DFT results

compound	case	functional	remark	result
dehydrated a-SiO2 (1.4 free OH nm⁻², strained and exposed Si)	reaction RuCp2 → Ru(C5H5)* + C5H5* (opening one of the surface's Si-O bonds; RuCp2 = bis(cyclopentadienyl)ruthenium), cell footprint 1.45 nm², gas pressure set to 10 Pa	transition-state theory on HSE06-D3(BJ)//r²SCAN+rVV10	r2SCAN+rVV10 missed its lab check on sticking probabilities; an unconfirmed saddle; one patch of a glass that a learned potential made; the slab has a lower form; with estimated vibrations	Arrhenius activation energy E_a with the adsorbed state as initial state, T = 250 °C 1.17 eV; common logarithm of the forward reaction rate coefficient (per second, from the adsorbed state) at 250 °C 0.9; lg(k_rev/s⁻¹), T = 250 °C 7.6; lg(r_f / s⁻¹) per site, reverse reaction excluded, T = 250 °C -3.8
bare Cu(111) surface	reaction Hf(NMe2)4 → C8H23HfN4* + H* (by C-H scission; Hf(NMe2)4 = tetrakis(dimethylamido)hafnium) at a full inhibitor layer of 1,3-diisopropylimidazol-2-ylidene (bound by IiPr → IiPr*; 1.3 per nm²), less one molecule per cell,, cell footprint 1.48 nm², gas pressure set to 10 Pa	transition-state theory on r²SCAN+rVV10	not checked against measurements; an unconfirmed saddle; assumes that the H is carried off; no path to this product was searched; with estimated vibrations	log10 of the site-normalized net reaction rate in s⁻¹ at 150 °C, with competing channels neglected 2.8; log10 of the site-normalized net reaction rate in s⁻¹ at 250 °C, with competing channels neglected 1.6; log10 of the site-normalized net reaction rate in s⁻¹ at 350 °C, with competing channels neglected 0.5
amorphous HfO2 with 6.7 OH per nm²	reaction Hf(NMe2)4 → HfC8H24N4(H)* (in which the surface's O-H bond parts, with what it took from the surface in brackets; Hf(NMe2)4 = tetrakis(dimethylamido)hafnium) at a full inhibitor layer of pinacolborane (bound by HBpin + H* → BC6H12O2* + H2; 3.3 per nm²), less one molecule per cell,, 1.19 nm² cell, gas at 10 Pa	transition-state theory on r²SCAN+rVV10	not checked against measurements; one patch of a glass that a learned potential made; with estimated vibrations	log10 of the prefactor of the reaction from the adsorbed state in s⁻¹ at 250 °C 9.9
bare Ru(0001) surface	reaction HfCl4 → HfCl3* + Cl* at a full inhibitor layer of benzenethiol (bound by PhSH → C6H5S* + ½ H2; 1.9 per nm²), less one molecule per cell,, cell footprint 1.57 nm², gas pressure set to 10 Pa	transition-state theory on optB88-vdW//r²SCAN+rVV10	not checked against measurements; with estimated vibrations	Arrhenius activation energy E_a with the adsorbed state as initial state, T = 250 °C 0.38 eV; common logarithm of the forward reaction rate coefficient (per second, from the adsorbed state) at 250 °C 9.5; lg(k_rev/s⁻¹), T = 250 °C 11.4; lg(r_f / s⁻¹) per site, reverse reaction excluded, T = 250 °C 4.1
bare W(110) surface	bis(acetylacetonato)dioxomolybdenum adsorbed on a full inhibitor layer of acetic acid (bound by AcOH → C2H3O2* + ½ H2; 7.4 per nm²), in-plane cell area 1.48 nm²	r²SCAN+rVV10	-	shortest O–H distance between the molecule and an inhibitor (O in the molecule, H in the inhibitor) 2.16 Å; height of the precursor's Mo relative to the undisturbed layer's topmost non-H atom 3.2 Å; net QTAIM (Bader) charge of the adsorbed species -0.23 e
clean TiN(100)	reaction Co(CO)3(NO) → Co(CO)2(NO)* + CO*, cell footprint 1.16 nm², gas pressure set to 10 Pa	transition-state theory on optB88-vdW//r²SCAN+rVV10	r2SCAN+rVV10 missed its lab check on sticking probabilities; a structure isn't fully relaxed; from a constrained structure, not a true saddle; its electronic state is in doubt; the adsorbed molecule has a nearly broken bond; the product can fall back, so it assumes a further step that takes 1 s; with estimated vibrations	log10 of the site-normalized net reaction rate in s⁻¹ at 150 °C, with competing channels neglected -1.0; log10 of the site-normalized net reaction rate in s⁻¹ at 250 °C, with competing channels neglected -0.7; log10 of the site-normalized net reaction rate in s⁻¹ at 350 °C, with competing channels neglected -0.5; log10 of the site-normalized net reaction rate in s⁻¹ at 450 °C, with competing channels neglected -1.0